At the PBEsol level, LaIrSi2 [No. 63] shows a logarithmically averaged phonon energy ħω_log of 16.2 meV, a λL (clean limit) of 54 nm, an intrinsic coherence length ξ0 of 250 nm, a spread of SC gap Δ(k) over the FS of 29 % and a product λ⟨ω²⟩ of EPC constant and mean square phonon frequency of 288 meV².
At the PBEsol, harmonic level, K2NaP [No. 63] (element: Na) shows a one-dimensional root mean square displacement of sodium atoms at 298 K (PBEsol) of 0.203 Å.
At the HSE06 level, ordered RbHg0.5Zn0.5P [No. 187] shows a calculated minimum direct band gap of 0.31 eV.
At the PBEsol, quasi-harmonic to first order level, SnP3 [No. 166] shows a mean linear thermal expansivity at room temperature calculated with the PBEsol functional of 11.2 ×10⁻⁶ K⁻¹, an average linear thermal expansion coefficient from 300 to 1000 K calculated with PBEsol of 11.6 ×10⁻⁶ K⁻¹, an average Grüneisen parameter at room temperature (PBEsol) of 0.83 and a (∂P/∂T)_V at room temperature from PBEsol of 1.52 MPa/K.